Calculations on LaIrSe<sub>3</sub> (space group Pnma) with DFT (r2SCAN) yield a theoretical bandgap energy of 0.32 eV.
Calculations on Ba<sub>8</sub>Hg<sub>2</sub>O<sub>7</sub>I<sub>2</sub> (space group C222) with hybrid DFT (HSE06) yield a theoretical bandgap energy of 1.82 eV.